Simulation summary

Task: estimate the RPBE//rev-vdW-DF2 result for the reaction SiIN(CH3)2* → N(CH3)2* + SiI* on Si-terminated Mo3Si(110).
Answer: activation barrier relative to the adsorbed reactant 0.62 eV

Q: What does r²SCAN+rVV10//rev-vdW-DF2 give for the reaction Rh(acac)(CO)2* → Rh(acac)(CO)* + CO* on Rh(111) precovered with 5.7 NH per nm² (1.57 nm² cell, acac: acetylacetonate) (remark: the same calculation in rev-vdW-DF2 missed its lab check on clean surfaces' barriers; the slab's lower magnetic state isn't used)?
A: The activation barrier relative to the adsorbed reactant is 0.31 eV, the apparent activation energy relative to the gas-phase reactant is -2.63 eV and the transition-state destabilization relative to the clean surface, both energies referenced to the gas (positive = less stable) is 1.08 eV.

Q: What does optB88-vdW//rev-vdW-DF2 give for the reaction Mo(NH)Cl* → Mo(HCl)N* on Mo/N-terminated β-Mo2N(001) (remark: the same calculation in rev-vdW-DF2 missed its lab check; a lower path, on which other bonds change too, may exist; a much lower path may exist)?
A: The activation barrier relative to the adsorbed reactant is 3.13 eV.

Task: estimate the optB88-vdW//rev-vdW-DF2 result for the reaction MoH2Cp2* → MoHCp2* + H* on Mo(110) precovered with 11.4 O per nm² (in-plane cell area 1.75 nm²) (remark: the same calculation in rev-vdW-DF2 missed its lab check on clean surfaces' barriers; the layer has a lower arrangement that the search missed; the barrier may be far too high, as the path may not begin at the reactant's lowest pose; the layer rearranges into a higher form than its reference, and a lower one may exist; a lower path, on which other bonds change too, may exist).
Answer: activation barrier relative to the adsorbed reactant 1.68 eV and apparent activation energy relative to the gas-phase reactant -0.15 eV